First-principles data

crystal; symmetry; case; functional; remark; surface energy [J/m²]
MgIrRhAl intermetallic; F-43m; (110) surface, film thickness 6.4 Å; vdW-DF2; -; 1.56
platinum nickel germanide PtNi2Ge4; R-3m; (0001) surface, film thickness 16.9 Å; DFT (LDA); doubtful: it includes the strain energy of another functional's geometry; 1.35
lanthanum oxide LaO2; Amm2; (010) surface, film thickness 7.4 Å; HISS; doubtful: it includes the strain energy of another functional's geometry; 1.22
Cu2ZnSiS3Se(010) surface; Cm; film thickness 7.4 Å; DFT-r2SCAN; -; 0.59